compound; system; method; remark; Arrhenius activation energy of molecular desorption (400 °C) [eV]; log10 of the rate constant of molecular desorption in s⁻¹ (250 °C); log10 of the rate constant of molecular desorption in s⁻¹ (400 °C); log10 of the rate constant of molecular desorption in s⁻¹ (550 °C)
non-crystalline SiO2 with 4.1 surface OH groups per square nanometer; "MoO2Cl2 adsorbed on a full inhibitor layer of butyltrihydroxysilane (bound by Si(nBu)(OH)3 + H* → SiC4H11O2* + H2O; 2.8 per nm²), supercell area of 1.45 nm²"; transition-state theory on HSE06-D3(BJ)//r²SCAN+rVV10; "not checked against measurements; one patch of a glass that a learned potential made; the slab has a lower form; with estimated vibrations"; 0.97; 8.7; 10.8; 12.1